Computed values

Task: estimate the r2SCAN on HSE06 geometries result for chromium at the titanium position (CrTi) in rutile TiO<sub>2</sub> (charge 0, spin 1, about C2 symmetry, nucleus: Ti with 6 O at 1.85 to 2.09 Å, 3.55 Å from the atom with the most spin, mean of 2 alike) (remark: hardly checked against measurements for such a metal; in a test radical the isotropic part was over 25% off the all-electron value).
Answer: isotropic ⁴⁷Ti hyperfine coupling a -1.15 MHz and axial ⁴⁷Ti hyperfine coupling b (A∥ = a + 2b) -0.28 MHz